{"formula": "La2 Pt1 Rh1 Zn4", "sg": "Amm2, no. 38", "xc": "r2SCAN", "Pt-site Vzz [×10²¹ V/m²]": 38.4, "electric field gradient asymmetry η at the platinum nucleus": 0.47}
{"formula": "Au1 In1 S2", "sg": "I4̄2m, no. 121", "xc": "r2SCAN+rVV10", "Au-site Vzz [×10²¹ V/m²]": -54.6, "electric field gradient asymmetry η at the gold nucleus": 0.49, "magnitude of CQ(Au) [MHz]": 722, "highest ν_NQR(Au) [MHz]": 375}
{"formula": "IrAg2Ga8", "sg": "C2/m", "xc": "r2SCAN", "Ir-site Vzz [×10²¹ V/m²]": -9.61, "electric field gradient asymmetry η at the iridium nucleus": 0.31, "magnitude of CQ(Ir) [MHz]": 190, "highest ν_NQR(Ir) [MHz]": 96.3}
{"formula": "YMnIrGe2", "sg": "I-4m2", "xc": "r2SCAN", "Mn-site Vzz [×10²¹ V/m²]": 0.93}